First-principles data

Q: What does PET-MAD-S 1.6 (machine-learned potential) give for ScTiMo4 (F-43m)?
A: The compression modulus is 165 GPa.

Q: What does HSE06 give for cubic ScCu₄Al (F4̄3m)?
A: The compression modulus is 118 GPa.

Task: estimate the GGA-PBEsol result for monoclinic Zn₂Ge₂P₃Sb (C2).
Answer: compression modulus 73 GPa

Task: estimate the MACE-MPA-0 (machine-learned potential) result for tetragonal PtCu₂In (P4/mmm).
Answer: compression modulus 137 GPa

Task: estimate the GGA-PBEsol result for monoclinic Cs₂SrSn₂Se₂S₂ (C2/m).
Answer: compression modulus 22 GPa

Q: What does rVV10 give for hexagonal NbMoS₂Se₂ (P6̄m2)?
A: The compression modulus is 51 GPa.

Q: What does GGA-PBEsol give for trigonal KInSe₂ (P3̄m1)?
A: The compression modulus is 39 GPa.

Q: What does PET-MAD-S 1.6 (machine-learned potential) give for tetragonal Zr₄C₃N (P4/mmm)?
A: The compression modulus is 213 GPa.

Q: What does GGA-PBEsol give for tetragonal ScPd₂Cu (I4/mmm)?
A: The compression modulus is 154 GPa.

Q: What does PET-OMAD-S (machine-learned potential) give for orthorhombic Sn₂GeSiO₈ (Cmmm)?
A: The compression modulus is 221 GPa.

Task: estimate the GGA-PBEsol result for trigonal MgZn₅S₃Te₃ (P3m1).
Answer: compression modulus 56 GPa

Q: What does GGA-PBEsol give for orthorhombic Mn₄Zn₃GaGe₄ (Amm2)?
A: The compression modulus is 124 GPa.

Task: estimate the PET-MAD-S 1.6 (machine-learned potential) result for hexagonal Zr₂BTe (P6₃/mmc).
Answer: compression modulus 114 GPa

Q: What does PET-OMat-S (machine-learned potential) give for tetragonal Nb₃IrPd₂ (P4/mmm)?
A: The compression modulus is 196 GPa.

Q: What does PET-MAD-S 1.6 (machine-learned potential) give for trigonal MgAu₂ZnGa (P3m1)?
A: The compression modulus is 84 GPa.

Task: estimate the MACE-MPA-0 (machine-learned potential) result for triclinic AgCuIn₂Se₂S₂ (P1).
Answer: compression modulus 50 GPa

Task: estimate the MACE-MPA-0 (machine-learned potential) result for triclinic CaB₂SiS₆ (P1).
Answer: compression modulus 37 GPa

Q: What does GGA-PBEsol give for orthorhombic CaCdZn₂S₄ (Amm2)?
A: The compression modulus is 61 GPa.

Task: estimate the GGA-PBEsol result for trigonal RbNaTeCl₆ (P312).
Answer: compression modulus 11 GPa

Q: What does PET-OMAD-S+D3(BJ) (machine-learned potential) give for monoclinic BiSb₃S₆ (Cm)?
A: The compression modulus is 45 GPa.

Q: What does PET-MAD-S 1.6 (machine-learned potential) give for ZnPtSn (F-43m)?
A: The compression modulus is 101 GPa.

Q: What does rVV10 give for HfZrSnSe6 (P312)?
A: The compression modulus is 35 GPa.

Q: What does GGA-PBEsol give for triclinic AgCuGa₂SeSTe₂ (P1)?
A: The compression modulus is 59 GPa.

Q: What does PET-OMAD-S (machine-learned potential) give for monoclinic Ga₂PSb (C2/m) (remark: doubtful)?
A: The compression modulus is 70 GPa.